Computed values

Q: What does DFT (PBEsol) give for Pd substituting for Mn in MnCo2Sn (Fm-3m) (1 in 8)?
A: The density of electronic states g(E) within roughly 0.4 eV on either side of the Fermi level is 0.502 states/eV per atom, the near-EF spin polarization is 16.15 %, the total magnetic moment per cell is 38.78 μB and the maximum site-projected spin moment is 3.197 μB.

Q: What does DFT (PBEsol) give for A15 V3As (#223)?
A: The density of electronic states g(E) within roughly 0.4 eV on either side of the Fermi level is 0.801 states/eV per atom.

Q: What does MACE-MPA-0 (machine-learned potential) give for WPd2Au2 (#8)?
A: The heat of formation is 0.11 eV per atom.

Task: estimate the DFT (PBEsol) result for the (010) surface of La2FeCoCGe2 (#8) (6.0 Å film).
Answer: average nearest-neighbor distance 2.146 angstrom, height difference between the highest and lowest nuclei in the film 4.236 angstrom and min. internuclear distance 1.706 angstrom